crystal	symmetry	system	theory	remark	result
C8H18As2O4	C2/m	-	HISS	doubtful	harmonic mean of the directional hole effective masses 6.100 m₀
Ga₃AlS₄Br₄	Cm, monoclinic	-	EV93	doubtful	harmonic mean of the directional hole effective masses 1.393 m₀
C₄Se₆	P2₁/c, monoclinic	-	rVV10	-	harmonic mean of the directional hole effective masses 1.196 m₀
lead(II) carbonate	Pmmn, orthorhombic	-	revTPSS	doubtful	harmonic mean of the directional hole effective masses 2.575 m₀
GaInP₂	P3m1, trigonal	-	PBEsol	-	harmonic mean of the directional hole effective masses 0.188 m₀
Mg3Cd2HgTe6	Cm	+1.5% uniaxial strain along [100]	vdW-DF2	-	harmonic mean of the directional hole effective masses 0.245 m₀
C7Br5N	Pc	-	r2SCAN+D3(BJ)	doubtful	harmonic mean of the directional hole effective masses 2.050 m₀
Sn₃TiO₈	Immm, orthorhombic	(001) biaxial strain, ε = -2%	r2SCAN	-	harmonic mean of the directional hole effective masses 1.510 m₀; strain energy Es 18.37 meV atom⁻¹; average in-plane normal stress (+ tensile, − compressive) -12.59 GPa